DFT (r2SCAN) predicts that an In atom (bonded to 5 O at 2.05 to 2.29 Å) in low-density amorphous InGaZnO4 (5.24 g/cm³) (defect-free, quenched sample 2) (remark: such values missed their lab check, which had only other elements; a learned potential made the glass) has a ¹¹⁵In NMR quadrupolar coupling parameter C_Q of -189 MHz and a quadrupolar asymmetry parameter ηQ of 0.38.